According to HSE06, LaZrBiO6 (lanthanum zirconium bismuth oxide) (P312) has a calculated Eg (direct) of 3.761 eV.

At the PET-MAD-S 1.6+D3(BJ) (machine-learned potential) level, K2SeI4 (I4/mmm) shows an incompressibility of 11 GPa.

At the HSE06 level, PtPd3Mn4 (I4/mmm) shows an average DOS within approximately ±0.4 eV of the Fermi level of 0.255 states/eV per atom and a maximum atom-resolved spin moment of 4.487 μ_B.

At the LDA level, the Ta-Nb-Ru compound Ta3Nb3Ru2 (I4mm) shows a cell volume per atom of 16.2 A^3/atom.

At the PBEsol level, the Eu-Ti-Ir compound EuTi2Ir2 (I4/mmm) (on the lattice of CaTi2Ir2) shows a magnetization M of 1.43 μB/atom.

At the optB88-vdW level, the Rh-Ag compound RhAg (Pm-3m) shows a cell volume per atom of 16.2 A^3/atom.

At the MACE-MPA-0 (machine-learned potential) level, the Ru-Pt compound RuPt (P4/mmm) (on the lattice of FePt) shows a wavenumber of the lowest-lying optical phonon at the Brillouin zone centre (negative if imaginary) of 169.9 1/cm.

According to PET-OMat-S (machine-learned potential), La3Zn2Si (lanthanum zinc silicide) (Cmmm) (remark: without LO-TO splitting) has an ω_max(Γ) of 231 1/cm.

At the r2SCAN level, the Pd-Pt-Ag-Ga compound PdPtAgGa (I4/mmm) shows a unit cell dimension a of 4.125 angstrom, a lattice parameter c of 14.38 angstrom, a density of 13.00 g/cc, a mean nearest-neighbour distance of 2.656 angstrom, a minimum distance from Pd to its nearest neighbors of 2.617 angstrom and a longest Pd–neighbour distance in the first coordination sphere of 3.148 angstrom.

According to r2SCAN, GaAl2P3 (gallium aluminum phosphide) (P3m1) (at 1 GPa) has a wavenumber of the lowest-lying optical phonon at the Brillouin zone centre (negative if imaginary) of 86.48 1/cm, an orientation-averaged phonon thermal conductivity at room temperature of 55.16 W/mK, a κ_lat ⊥ c at room temperature of 63.02 W/mK, a lattice thermal conductivity parallel to c (300 K) of 39.45 W/mK and a direction-averaged lattice contribution to the thermal conductivity at room temperature with every element isotopically pure of 56.52 W/mK.

At the PBEsol+D3(BJ)-ATM level, CuPd2Sn (Fm-3m) shows a cell volume per atom of 14.7 A^3/atom.

According to PET-MAD-S 1.6 (machine-learned potential), Ba4Zn2Sb3P (Cm) has a cell volume per atom of 33.9 A^3/atom.

At the PBEsol level, Ca2Ga4SO7 (R3m) shows a wavenumber of the lowest-lying optical phonon at the Brillouin zone centre (negative if imaginary) of 63.24 1/cm, a mean electronic dielectric constant ε∞ of 4.561, a long-wavelength index of refraction (isotropic average) of 2.136 and a birefringence Δn (ne − no) of 0.031.

According to PBEsol, orthorhombic NiSi (Pnma) (+4.5% biaxial strain in the (001) plane, other dimensions held) has an electron-phonon resistivity at 300 K of 11.2 μΩ-cm. In experiments on unstrained NiSi (Pnma), the resistivity is 14 μΩ cm.

At the r2SCAN level, Ga4AsBi3 (I-42m) shows an E_f of -0.11 eV/atom.

At the PBEsol level, Ag2CdGeTe2Se2 (C2) shows a cell volume per atom of 28.3 A^3/atom.